| Formula | System | Functional | Remark | Result |
|---|---|---|---|---|
| CC(O)CCO* → 2 CCO* on Mo(321) | - | rev-vdW-DF2 | this method missed its lab check | ETS − EIS, with the adsorbed reactant as initial state 1.06 eV |
| reaction Ru(EtCp)(dmpd)* → Ru(cyclo[C(CHCH3)CHCHCHCH])(dmpd)* + H* on Ru(0001) | dmpd: 2,4-dimethylpentadienyl | RPBE//rev-vdW-DF2 | an adsorbed state has a lower form, perhaps behind a barrier; the reactant is unbound in this method, so this means little | ETS − EIS, with the adsorbed reactant as initial state 0.55 eV |
| decomposition of adsorbed Mo(HBr)(NH2)Br2 to adsorbed Mo(NH2)Br2 and HBr over the Mo/N-terminated (001) surface of β-Mo2N | - | rev-vdW-DF2 | this method missed its lab check | ETS − EIS, with the adsorbed reactant as initial state 0.44 eV |
| the reaction CH2CH2OH* → CHCH2OH* + H* on Ir(111) | - | rev-vdW-DF2 | this method missed its lab check | ETS − EIS, with the adsorbed reactant as initial state 0.45 eV |
| reaction Mo((CH3)3CN)2(N(CH3)2)2* → Mo((CH3)3CN)2(N(CH3)2)* + N(CH3)2* on Si-terminated hexagonal MoSi2(10-11) | - | r²SCAN+rVV10//rev-vdW-DF2 | the same calculation in rev-vdW-DF2 missed its lab check | ETS − EIS, with the adsorbed reactant as initial state 0.10 eV; transition-state energy relative to the gas-phase reactant -2.71 eV |
| loss of one H atom from adsorbed CH3C(CH)OH to the Rh(111) surface, leaving CH3C(C)OH* and H* | - | optB88-vdW//rev-vdW-DF2 | the same calculation in rev-vdW-DF2 missed its lab check | ETS − EIS, with the adsorbed reactant as initial state 0.19 eV |
| SiH3N(CH3)2* → SiH2N(CH3)2* + H* step on the Si-terminated PtSi(011) slab (axes b < a < c) | - | optB88-vdW//rev-vdW-DF2 | the same calculation in rev-vdW-DF2 missed its lab check; DFT didn't follow the whole path | ETS − EIS, with the adsorbed reactant as initial state 0.42 eV; transition-state energy relative to the gas-phase reactant -1.00 eV |
| the reaction SiN(C(CH3)(NCH(CH3)2))(CH(CH3)2)* → iPr-amd* + Si* on Ni/Si-terminated NiSi(111) | iPr-amd: N,N'-diisopropylacetamidinate | rev-vdW-DF2 | this method missed its lab check; the barrier may be too low, as DFT didn't follow the whole path | ETS − EIS, with the adsorbed reactant as initial state 0.88 eV |
| CH3CH2C* → CH3CHC* + H* step on the Si-terminated IrSi(011) slab (axes b < a < c) | - | r²SCAN+rVV10//rev-vdW-DF2 | the same calculation in rev-vdW-DF2 missed its lab check | ETS − EIS, with the adsorbed reactant as initial state 0.89 eV |